Calculated properties

* MnFeAu4Zn2 (space group P4/mmm): MS2 (remark: doubtful: it includes the strain energy of another functional's geometry) energy of mixing ΔE_mix (reference states: MnAu2Zn and FeAu2Zn, both in space group Fm-3m) -3.918 meV per atom
* Mn3PtN (space group P-4m2, #115), neutral V_Mn (site 1 of 2), 40-atom supercell, referenced to the pure elements: N12 (remark: doubtful: it includes the strain energy of another functional's geometry) defect formation energy 1.95 eV
* Ga4Al4TeSe7 (space group P3m1, #156), neutral V_Ga (site 1 of 4), 48-atom supercell: HSE06+D3(BJ) calculated max. energy gap near EF 0.878 eV, calculated energy of the lowest unoccupied state relative to the highest occupied state 0.000 eV
* SnNb2MoS8 (space group P3m1, #156), Bi_Nb (site 2 of 2), 1/6 substitution: r2SCAN+D3(BJ) (remark: doubtful) total magnetization of the cell 2.231 μ_B
* K2MnI5 (space group I4mm, #107): vdW-DF (remark: doubtful: it includes the strain energy of another functional's geometry) ΔEf -1.29 eV/atom
* TaMoCN (space group P-3m1, #164), neutral O_i, 32-atom supercell: GGA-PBEsol reflectivity at 589 nm 55.89 %, index of refraction at 589 nm 3.514, extinction coefficient κ (λ = 589 nm) 3.389, index of refraction at 193 nm 2.265, extinction coefficient κ (λ = 193 nm) 2.021
* Cd8SeTe7 (space group R3m, #160), neutral V_Te (site 7 of 7), 48-atom supercell: GGA-PBEsol calculated max. energy gap near EF 0.489 eV, calculated energy of the lowest unoccupied state relative to the highest occupied state 0.489 eV
* NbSn2S6 (space group C2/m): HSE06+D3(BJ) DOS within ~0.2 eV of EF 0.172 states/eV per atom